First-principles data

1. ZrN [Fm-3m], in biaxial tension in (110), equal strains in the plane, free along its normal: RPBE (remark: not checked against measurements; in r2SCAN an instability sets in before the peak) theoretical biaxial strength at the first true-stress peak 45.7 GPa, biaxial ε_eng at σ_peak 24 %